At the vdW-DF2 level, HfTaNbWC4 in Cm shows a ΔE_f of -0.5 eV atom⁻¹.
At the DFT-PBEsol level, Nb2Si in I4/mcm shows a ΔE_f of -0.6 eV atom⁻¹.
At the r2SCAN-L level, LiY3 in P63/mmc (remark: doubtful: it includes the strain energy of another functional's geometry) shows a ΔE_f of 0.2 eV atom⁻¹.
At the MACE-MPA-0 (machine-learned potential) level, CoCu2Al4 in Cm shows a ΔE_f of -0.2 eV atom⁻¹.